Relaxed structures from a DFT study of atomic Cl adsorbed on Si-terminated IrSi(011) (axes b < a < c) precovered with 2.5 CH2CHCH2 per nm²

They can include metastable forms and reference structures, such as a clean host or a free molecule. Learned potentials proposed many of the starting structures, and made any amorphous part.

A slab (C12ClH20Ir48Si48), relaxed in rev-vdW-DF2 with the first 48 atoms held:
129
Lattice="13.176 0 0 -5.5698 11.9409 0 0 0 22.5" pbc="T T F"
Si 6.923 2.416 6
Si -0.296 2.818 6
Si 2.237 5.401 6
Si 8.194 5.803 6
Si -2.449 8.386 6
Si 3.507 8.788 6
Si 6.04 11.371 6
Si -1.179 11.774 6
Ir 0.398 0.6 6.788
Ir 4.62 2.107 6.788
Ir 8.888 3.585 6.788
Ir -0.066 5.092 6.788
Ir 4.201 6.571 6.788
Ir 8.423 8.078 6.788
Ir -0.485 9.556 6.788
Ir 3.737 11.063 6.788
Ir 6.696 0.194 7.05
Ir 10.963 1.672 7.05
Ir 2.009 3.179 7.05
Ir 6.277 4.657 7.05
Ir -2.677 6.164 7.05
Ir 1.59 7.643 7.05
Ir 5.812 9.15 7.05
Ir -3.096 10.628 7.05
Si 2.703 0.961 7.837
Si 8.66 1.364 7.837
Si 11.193 3.947 7.837
Si 3.973 4.349 7.837
Si 6.506 6.932 7.837
Si -0.713 7.334 7.837
Si 1.82 9.917 7.837
Si 7.777 10.319 7.837
Si 12.434 0.724 8.916
Si 5.215 1.126 8.916
Si 7.747 3.709 8.916
Si 0.528 4.111 8.916
Si 3.061 6.694 8.916
Si 9.018 7.096 8.916
Si -1.625 9.68 8.916
Si 4.331 10.082 8.916
Ir 10.131 0.415 9.704
Ir 1.222 1.894 9.704
Ir 5.444 3.401 9.704
Ir 9.712 4.879 9.704
Ir 0.758 6.386 9.704
Ir 5.025 7.864 9.704
Ir -3.929 9.371 9.704
Ir 0.339 10.849 9.704
Ir 7.514 1.498 9.927
Ir -1.37 2.957 9.889
Ir 2.821 4.478 9.88
Ir 7.116 5.944 9.882
Ir -1.859 7.465 9.922
Ir 2.434 8.93 9.887
Ir 6.629 10.455 9.921
Ir -2.253 11.913 9.88
Si 3.506 2.258 10.693
Si 9.541 2.629 10.692
Si -1.185 5.247 10.718
Si 4.822 5.621 10.692
Si 7.294 8.241 10.697
Si 0.16 8.604 10.676
Si 2.608 11.226 10.705
Si -4.525 11.591 10.677
Si 0.104 2.034 11.927
Si 6.05 2.43 11.897
Si 8.6 5.015 11.901
Si 1.366 5.407 11.905
Si 3.906 7.983 11.915
Si -3.325 8.415 11.884
Si -0.776 10.995 11.907
Si 5.154 11.395 11.891
Ir 10.938 1.767 12.533
Ir 2.135 3.192 12.461
Ir 6.255 4.755 12.469
Ir 1.559 7.724 12.5
Ir -3.12 10.738 12.494
Ir 6.775 0.225 12.584
Ir -2.601 6.205 12.56
Ir -1.05 8.74 12.639
Ir 5.887 9.178 12.567
Ir 7.43 11.721 12.634
Ir 4.117 1.256 12.706
Ir 8.324 2.767 12.651
Ir -0.559 4.229 12.708
Ir 3.637 5.737 12.696
Ir 7.925 7.223 12.67
Ir 3.232 10.195 12.675
Si 4.348 3.538 13.547
Si 8.181 9.518 13.543
Si 9.063 0.545 13.56
Si 1.806 0.929 13.582
Si 10.313 3.912 13.571
Si -0.304 6.521 13.567
Si 5.636 6.882 13.558
Si 0.94 9.862 13.561
C 6.824 0.174 14.83
C -2.593 6.212 14.794
C 5.945 9.135 14.816
H 9.865 7.008 15.032
H 6.115 0.969 15.094
H 5.226 9.924 15.073
C 10.073 4.833 15.222
C 5.469 7.744 15.241
C 0.76 10.726 15.244
C 8.252 0.524 15.281
C -1.177 6.587 15.262
C 7.368 9.5 15.266
H 8.988 4.86 15.415
C 1.606 1.125 15.486
H 4.4 7.745 15.511
H -0.311 10.745 15.507
H -1.144 7.618 15.65
H 8.298 1.523 15.744
Cl 4.59 3.529 15.653
H 7.403 10.5 15.727
H -0.568 1.357 15.772
H 2.516 1.629 15.846
C 0.382 1.905 15.796
H 1.572 0.104 15.898
C 0.358 3.23 16.003
H 1.273 3.828 16.006
H -0.771 5.911 16.029
H 7.797 8.77 15.971
H 3.105 11.727 15.983
H 10.575 4.417 16.109
H 6.044 7.305 16.071
H 1.324 10.282 16.079
H -0.58 3.745 16.207

A slab (C12ClH20Ir48Si48), relaxed in rev-vdW-DF2 with the first 48 atoms held:
129
Lattice="13.176 0 0 -5.5698 11.9409 0 0 0 22.5" pbc="T T F"
Si 6.923 2.416 6
Si -0.296 2.818 6
Si 2.237 5.401 6
Si 8.194 5.803 6
Si -2.449 8.386 6
Si 3.507 8.788 6
Si 6.04 11.371 6
Si -1.179 11.774 6
Ir 0.398 0.6 6.788
Ir 4.62 2.107 6.788
Ir 8.888 3.585 6.788
Ir -0.066 5.092 6.788
Ir 4.201 6.571 6.788
Ir 8.423 8.078 6.788
Ir -0.485 9.556 6.788
Ir 3.737 11.063 6.788
Ir 6.696 0.194 7.05
Ir 10.963 1.672 7.05
Ir 2.009 3.179 7.05
Ir 6.277 4.657 7.05
Ir -2.677 6.164 7.05
Ir 1.59 7.643 7.05
Ir 5.812 9.15 7.05
Ir -3.096 10.628 7.05
Si 2.703 0.961 7.837
Si 8.66 1.364 7.837
Si 11.193 3.947 7.837
Si 3.973 4.349 7.837
Si 6.506 6.932 7.837
Si -0.713 7.334 7.837
Si 1.82 9.917 7.837
Si 7.777 10.319 7.837
Si 12.434 0.724 8.916
Si 5.215 1.126 8.916
Si 7.747 3.709 8.916
Si 0.528 4.111 8.916
Si 3.061 6.694 8.916
Si 9.018 7.096 8.916
Si -1.625 9.68 8.916
Si 4.331 10.082 8.916
Ir 10.131 0.415 9.704
Ir 1.222 1.894 9.704
Ir 5.444 3.401 9.704
Ir 9.712 4.879 9.704
Ir 0.758 6.386 9.704
Ir 5.025 7.864 9.704
Ir -3.929 9.371 9.704
Ir 0.339 10.849 9.704
Ir 7.507 1.48 9.925
Ir -1.373 2.954 9.868
Ir 2.826 4.488 9.916
Ir 7.141 5.97 9.95
Ir -1.871 7.458 9.925
Ir 2.424 8.926 9.877
Ir 6.624 10.455 9.867
Ir 3.337 0.02 9.973
Si 3.505 2.307 10.698
Si 9.512 2.633 10.666
Si -1.201 5.252 10.694
Si 4.84 5.622 10.671
Si 7.301 8.257 10.681
Si 0.152 8.591 10.672
Si 2.617 11.208 10.711
Si -4.547 11.58 10.687
Si 0.095 1.971 11.886
Si 6.021 2.347 11.887
Si 8.582 4.926 11.913
Si 1.344 5.378 11.873
Si 3.866 7.989 11.893
Si -3.381 8.319 11.929
Si -0.802 10.892 11.877
Si 5.149 11.337 11.881
Ir 10.931 1.728 12.418
Ir 5.908 9.121 12.41
Ir 2.085 3.159 12.52
Ir 6.199 4.658 12.461
Ir 1.547 7.701 12.476
Ir -3.17 10.636 12.477
Ir 6.74 0.159 12.598
Ir -0.568 4.171 12.631
Ir 3.614 5.738 12.633
Ir -2.598 6.124 12.61
Ir -1.093 8.668 12.634
Ir 4.089 1.087 12.718
Ir 8.302 2.69 12.662
Ir 7.844 7.064 12.698
Ir 3.221 10.17 12.693
Ir 7.409 11.682 12.667
Si 9.088 0.507 13.522
Si 4.326 3.526 13.533
Si 10.316 3.814 13.542
Si -0.295 6.471 13.524
Si 5.545 6.892 13.523
Si 8.065 9.492 13.515
Si 1.78 0.862 13.556
Si 0.907 9.777 13.557
C 6.166 0.104 14.747
C 4.801 0.689 14.763
C 2.042 3.169 14.753
C -2.432 6.002 14.856
C 7.643 7.394 14.937
H 1.259 3.908 14.972
H -1.532 11.913 15.1
H 6.894 0.771 15.22
C 1.63 1.765 15.221
C 3.421 3.664 15.214
H 8.295 6.56 15.218
H -3.099 6.813 15.158
C 0.723 10.598 15.247
C 10.234 4.616 15.258
C -0.989 6.326 15.278
C 6.189 7.12 15.298
C 8.186 8.767 15.269
H 4.761 1.599 15.365
H 0.579 1.746 15.548
H 3.385 4.741 15.455
Cl 9.44 0.504 15.615
H 9.179 4.636 15.58
H -3.927 8.744 15.56
H -0.926 7.281 15.824
H 5.704 7.949 15.834
H 1.655 10.464 15.82
H -0.528 5.533 15.887
H 6.083 6.185 15.87
H -0.129 10.27 15.862
H 2.257 1.367 16.035
H 10.827 4.127 16.047
H 7.61 9.31 16.033
H 3.811 3.134 16.097

A slab (C12ClH20Ir48Si48), relaxed in rev-vdW-DF2 with the first 48 atoms held:
129
Lattice="13.176 0 0 -5.5698 11.9409 0 0 0 22.5" pbc="T T F"
Si 6.923 2.416 6
Si -0.296 2.818 6
Si 2.237 5.401 6
Si 8.194 5.803 6
Si -2.449 8.386 6
Si 3.507 8.788 6
Si 6.04 11.371 6
Si -1.179 11.774 6
Ir 0.398 0.6 6.788
Ir 4.62 2.107 6.788
Ir 8.888 3.585 6.788
Ir -0.066 5.092 6.788
Ir 4.201 6.571 6.788
Ir 8.423 8.078 6.788
Ir -0.485 9.556 6.788
Ir 3.737 11.063 6.788
Ir 6.696 0.194 7.05
Ir 10.963 1.672 7.05
Ir 2.009 3.179 7.05
Ir 6.277 4.657 7.05
Ir -2.677 6.164 7.05
Ir 1.59 7.643 7.05
Ir 5.812 9.15 7.05
Ir -3.096 10.628 7.05
Si 2.703 0.961 7.837
Si 8.66 1.364 7.837
Si 11.193 3.947 7.837
Si 3.973 4.349 7.837
Si 6.506 6.932 7.837
Si -0.713 7.334 7.837
Si 1.82 9.917 7.837
Si 7.777 10.319 7.837
Si 12.434 0.724 8.916
Si 5.215 1.126 8.916
Si 7.747 3.709 8.916
Si 0.528 4.111 8.916
Si 3.061 6.694 8.916
Si 9.018 7.096 8.916
Si -1.625 9.68 8.916
Si 4.331 10.082 8.916
Ir 10.131 0.415 9.704
Ir 1.222 1.894 9.704
Ir 5.444 3.401 9.704
Ir 9.712 4.879 9.704
Ir 0.758 6.386 9.704
Ir 5.025 7.864 9.704
Ir -3.929 9.371 9.704
Ir 0.339 10.849 9.704
Ir 7.511 1.496 9.914
Ir -1.368 2.956 9.879
Ir 2.83 4.482 9.926
Ir 7.119 5.94 9.884
Ir -1.863 7.462 9.872
Ir 2.414 8.923 9.896
Ir 6.631 10.453 9.92
Ir -2.251 11.913 9.875
Si 3.496 2.264 10.702
Si 9.527 2.635 10.666
Si -1.177 5.247 10.681
Si 4.849 5.619 10.682
Si 7.308 8.24 10.695
Si 2.605 11.219 10.69
Si -4.517 11.589 10.671
Si 0.078 8.613 10.798
Si 0.117 2.023 11.899
Si 6.045 2.434 11.886
Si 8.59 5.025 11.901
Si 1.362 5.417 11.888
Si 3.902 7.994 11.9
Si -3.248 8.405 11.908
Si -0.773 10.927 11.936
Si 5.173 11.387 11.877
Ir -2.542 6.17 12.449
Ir 10.943 1.773 12.475
Ir 6.253 4.75 12.502
Ir 1.563 7.732 12.519
Ir -3.126 10.731 12.491
Ir 6.79 0.234 12.551
Ir 8.331 2.782 12.637
Ir 2.091 3.204 12.574
Ir 3.634 5.745 12.645
Ir 5.896 9.172 12.557
Ir 7.438 11.718 12.633
Ir 4.126 1.231 12.669
Ir -0.572 4.21 12.686
Ir 7.955 7.22 12.66
Ir 3.247 10.201 12.668
Ir -1.016 8.739 12.975
Si 9.093 0.557 13.522
Si 4.382 3.526 13.546
Si 10.311 3.91 13.533
Si 5.649 6.877 13.545
Si 8.184 9.505 13.528
Si 1.829 0.909 13.561
Si -0.29 6.441 13.589
Si 1.014 9.926 13.613
C 6.892 0.295 14.805
C 2.142 3.167 14.817
C 5.951 9.136 14.805
H 6.199 1.115 15.038
H -2.949 7.897 15.004
H 1.435 3.964 15.081
C -2.105 8.58 15.129
H 5.235 9.926 15.068
C 8.325 0.615 15.249
C 1.64 1.782 15.239
C 5.471 7.745 15.226
C 3.572 3.509 15.269
C 7.378 9.495 15.253
H -2.347 9.625 15.331
C 0.817 10.878 15.263
H 0.567 1.806 15.491
C -0.455 6.657 15.477
H 4.401 7.753 15.491
C -0.854 8.092 15.457
H -0.265 10.92 15.477
Cl 10.094 4.066 15.636
H 8.418 1.625 15.676
H 3.628 4.508 15.732
H 7.423 10.5 15.704
H -0.104 8.803 15.801
H -1.241 5.986 15.853
H 3.993 2.769 15.969
H 0.487 6.49 16.017
H 7.802 8.766 15.962
H 3.157 11.823 15.966
H 2.195 1.345 16.084
H 6.044 7.306 16.058
H 1.344 10.489 16.15

A slab (C12ClH20Ir48Si48), relaxed in rev-vdW-DF2 with the first 48 atoms held:
129
Lattice="13.176 0 0 -5.5698 11.9409 0 0 0 22.5" pbc="T T F"
Si 6.923 2.416 6
Si -0.296 2.818 6
Si 2.237 5.401 6
Si 8.194 5.803 6
Si -2.449 8.386 6
Si 3.507 8.788 6
Si 6.04 11.371 6
Si -1.179 11.774 6
Ir 0.398 0.6 6.788
Ir 4.62 2.107 6.788
Ir 8.888 3.585 6.788
Ir -0.066 5.092 6.788
Ir 4.201 6.571 6.788
Ir 8.423 8.078 6.788
Ir -0.485 9.556 6.788
Ir 3.737 11.063 6.788
Ir 6.696 0.194 7.05
Ir 10.963 1.672 7.05
Ir 2.009 3.179 7.05
Ir 6.277 4.657 7.05
Ir -2.677 6.164 7.05
Ir 1.59 7.643 7.05
Ir 5.812 9.15 7.05
Ir -3.096 10.628 7.05
Si 2.703 0.961 7.837
Si 8.66 1.364 7.837
Si 11.193 3.947 7.837
Si 3.973 4.349 7.837
Si 6.506 6.932 7.837
Si -0.713 7.334 7.837
Si 1.82 9.917 7.837
Si 7.777 10.319 7.837
Si 12.434 0.724 8.916
Si 5.215 1.126 8.916
Si 7.747 3.709 8.916
Si 0.528 4.111 8.916
Si 3.061 6.694 8.916
Si 9.018 7.096 8.916
Si -1.625 9.68 8.916
Si 4.331 10.082 8.916
Ir 10.131 0.415 9.704
Ir 1.222 1.894 9.704
Ir 5.444 3.401 9.704
Ir 9.712 4.879 9.704
Ir 0.758 6.386 9.704
Ir 5.025 7.864 9.704
Ir -3.929 9.371 9.704
Ir 0.339 10.849 9.704
Ir 7.513 1.496 9.925
Ir -1.371 2.958 9.883
Ir 2.824 4.483 9.921
Ir 7.121 5.944 9.883
Ir 2.429 8.925 9.89
Ir 6.637 10.45 9.923
Ir -2.257 11.917 9.94
Ir -1.854 7.479 9.952
Si 3.487 2.284 10.703
Si 9.535 2.633 10.674
Si -1.199 5.253 10.709
Si 4.848 5.617 10.676
Si 7.29 8.23 10.7
Si 0.16 8.608 10.705
Si 2.609 11.225 10.696
Si -4.535 11.594 10.698
Si -3.342 8.364 11.838
Si 0.099 2.018 11.899
Si 6.053 2.421 11.886
Si 8.602 5 11.907
Si 1.343 5.406 11.889
Si 3.88 7.972 11.895
Si -0.752 10.978 11.879
Si 5.169 11.377 11.88
Ir 10.94 1.743 12.492
Ir 6.254 4.737 12.491
Ir 1.55 7.716 12.514
Ir 5.859 9.156 12.54
Ir 6.782 0.217 12.582
Ir 8.325 2.746 12.638
Ir 2.084 3.202 12.576
Ir 3.622 5.726 12.637
Ir -2.602 6.179 12.6
Ir -3.095 10.681 12.554
Ir 4.12 1.238 12.661
Ir -0.577 4.212 12.674
Ir 7.912 7.205 12.683
Ir -1.06 8.729 12.698
Ir 3.235 10.189 12.661
Ir 7.446 11.697 12.662
Si 9.081 0.536 13.548
Si 1.808 0.934 13.535
Si 4.39 3.523 13.546
Si 5.61 6.854 13.548
Si 8.092 9.459 13.546
Si 10.309 3.871 13.561
Si -0.31 6.502 13.574
Si 0.978 9.861 13.567
C 6.853 0.165 14.832
C 2.15 3.148 14.825
C -2.536 6.099 14.848
C 5.871 9.134 14.792
Cl -2.451 9.682 14.773
H 5.141 9.916 15.04
H 6.103 0.922 15.099
H 1.426 3.928 15.094
H -3.212 6.921 15.115
C 1.683 1.75 15.244
C 10.103 4.724 15.247
C 5.401 7.74 15.217
C 8.266 0.577 15.268
C 3.575 3.518 15.267
C -1.094 6.387 15.302
C 7.288 9.51 15.262
C 0.864 10.697 15.262
H 9.024 4.761 15.47
H 4.327 7.737 15.464
H 0.624 1.75 15.55
H -0.178 10.672 15.614
H 8.29 1.607 15.66
H 3.616 4.528 15.708
H 7.324 10.526 15.688
H -1.017 7.343 15.843
H -0.68 5.582 15.928
H 2.288 1.294 16.043
H 4.004 2.8 15.984
H 7.708 8.8 15.991
H 1.515 10.261 16.037
H 3.132 11.84 16.019
H 10.631 4.265 16.098
H 5.964 7.319 16.066
